Calculated properties

compound  space group  functional  volume [Å3/atom]
Pt6CuSi  Fm-3m  r2SCAN meta-GGA  14.5
Li4MgN2  R-3m  r2SCAN meta-GGA  9.3
CuHf2V6O18  P-1  HSE06 hybrid DFT  12.8
Rb8WMo8Sb6TeO48  P1  HSEsol  15.1
Zn2SnSiP4  I-4  r2SCAN meta-GGA  20.7
Al4GeO8  P21/c  r2SCAN meta-GGA  8.7
AlB3C3N2  Aem2  r2SCAN meta-GGA  14.3
Ba7Co2Ta3Nb2O21  R-3m  r2SCAN meta-GGA  13.8
Al3O4(OH)  Cc  r2SCAN meta-GGA  8.0
TmNb3MoS8  P63/mmc  r2SCAN meta-GGA  19.5
BaAlGe  P-6m2  r2SCAN meta-GGA  28.5
ScMnCo  Imma  r2SCAN meta-GGA  15.0
RbNi12Be8CdAs4  Pmmm  r2SCAN meta-GGA  12.9
Ca2Ta4C5  P-3m1  r2SCAN meta-GGA  13.7
CuCdZnTe3  C2/m  r2SCAN+rVV10  29.4
Zr4Pt13Au3  P-3m1  DFT (PBEsol)  16.1
Mn2Co3Ge  P-3m1  r2SCAN meta-GGA  11.5
KNiO2  I-42d  r2SCAN+U  14.8
Rb2Ag2PdTe3  P21/m  r2SCAN+rVV10  29.5
Ni12Cu2Al13Ge2  P-3m1  r2SCAN meta-GGA  12.3
Na2La2Mn2AlO10  I4/mmm  r2SCAN meta-GGA  11.5
Na3SbO  C2/m  r2SCAN+rVV10  23.6
KSc24B12Sb6N15  P-31m  DFT (PBEsol)  13.8
CaV3Sb4  Fmmm  DFT (PBEsol)  19.8